First-principles data

formula; case; theory; remark; C_Q (e²qQ/h) of ⁷¹Ga [MHz]
amorphous-phase InGaZnO4; "Ga atom (bonded to 4 O; 3.43 Å from the defect) at an O vacancy holding two H (charge 0; as two H on metals; the missing O was bonded to 1 In, 1 Ga and 1 Zn; nearest metals Ga at 1.8 Å, Zn at 2.2 Å, In at 2.3 Å, Zn at 2.8 Å and Ga at 3.6 Å)"; LAK on r²SCAN geometries; "such values missed their lab check; a learned potential made the glass; includes a lasting rearrangement of the glass; the sign means little, as η is near 1"; -13.3